Calculated properties

Bi3SbS2Se2Te2 (Pm) was studied in HSE06+D3, where its average Sb nearest-neighbor distance equals 2.672 angstrom and its average Bi nearest-neighbor distance equals 2.720 angstrom.
Sr2BiSbO2S3 (Cm) was studied in DFT-HSE06, where its average Sb nearest-neighbor distance equals 1.942 angstrom and its average Bi nearest-neighbor distance equals 2.065 angstrom.
Hf4Ni4BiSb3 (Fmm2) was studied in r2SCAN+D3(BJ), where its average Sb nearest-neighbor distance equals 2.585 angstrom.
Within DFT-r2SCAN, Ga2Al3BSb6 (Cm) is found to have an average Sb nearest-neighbor distance of 2.506 angstrom.